Simulation summary

tetragonal LaFeSi3 (I4mm, No. 107) by LDA → computed band gap Eg 0.00 eV